Computed values

Task: estimate the optB88-vdW result for the (001) surface of C49 TiSi2 [Cmcm] (3.5 Å film).
Answer: density of states N(E) averaged over approximately EF ± 0.2 eV 0.714 states/eV per atom

Task: estimate the r2SCAN+D3(BJ) result for the V_Se^{0} defect in HfSSe [P3m1] (supercell of 27 atoms).
Answer: mean outward relaxation of the nearest neighbours around the defect 0.305 angstrom and maximum host-atom displacement 0.305 angstrom

Task: estimate the DFT-PBEsol result for a (11-20)-oriented surface of ordered Si0.5Sn0.5 [P3m1] (slab thickness 4.2 Å, H-passivated).
Answer: CBM depth below vacuum 3.08 eV

Task: estimate the DFT-PBE result for ordered Sn0.5Ge0.5Te0.5Se0.5 [P1].
Answer: mean nearest-neighbour (NN) distance of selenium for a coordination number of 6 3.080 angstrom

Q: What does SevenNet-l3i5 (machine-learned potential) give for a (110)-oriented surface of Mg2SnZnO4 (magnesium tin zinc oxide) [I4mm] (film 6.5 angstroms in thickness)?
A: The surface energy is 0.25 J m⁻².

Q: What does DFT-HSE06 give for a (110)-oriented surface of B3 AlP (film 5.8 angstroms in thickness)?
A: The ionization energy is 6.05 eV.

Task: estimate the PBE+D3 result for a two-dimensional crystal of CuInP2Se6 [P-31c] (1L).
Answer: CBM depth below vacuum 4.39 eV

Q: What does SevenNet-l3i5 (machine-learned potential) give for a (001)-oriented surface of stishovite (SiO2) (film 6.7 angstroms in thickness)?
A: The surface energy is 2.56 J m⁻².
In the lab, SiO2 (amorphous) shows a mean surface energy of 0.26 J/m² (296 K, total surface energy, anhydrous, heat of solution).

Task: estimate the DFT-r2SCAN result for the Al_Ir defect (next to 3 Ni, 1 Ru and 6 Si) in RuIr3Ni2Si3 (ruthenium iridium nickel silicide) [P3m1] (1-in-12 replacement).
Answer: density of states N(E) averaged over approximately EF ± 0.4 eV 0.663 states/eV per atom

Q: What does HSE06@PBE give for a neutral O vacancy (site 4 of 4) in GeSi3O8 [P2/m] (48-atom cell)?
A: The theoretical largest energy gap near the Fermi level is 3.681 eV and the theoretical energy gap between occupied and unoccupied states is 3.681 eV.

Task: estimate the DFT-PBE result for Bi substituting for Zr in Zn4ZrSb2As2 [P4/mmm] (1 in 4) (remark: doubtful: it includes the strain energy of another functional's geometry).
Answer: substitutional energy 2.45 eV

Task: estimate the DFT (LDA) result for a (110)-oriented surface of Si3C [Imm2] (film 16.1 angstroms in thickness).
Answer: density of states N(E) averaged over approximately EF ± 0.2 eV 0.163 states/eV per atom

Q: What does PET-MAD-S 1.6 (machine-learned potential) give for intermetallic Cu2Al3 [P-3m1]?
A: The E_f is -0.19 eV/atom.

Q: What does DFT-r2SCAN give for a (110)-oriented surface of TiTaGe2Si2 [F222] (film 8.5 angstroms in thickness) (remark: doubtful: it includes the strain energy of another functional's geometry)?
A: The surface energy is 2.19 J m⁻².

Task: estimate the PW91 result for a (101) film of HfO2 (about 9 Å thick).
Answer: theoretical energy gap 4.26 eV

Q: What does DFT-PBEsol give for LaSiGeTaO8 [I-4m2]?
A: The mixing energy relative to LaSi2TaO8 and LaGe2TaO8 in the I-4m2 structure is 11.10 meV per atom.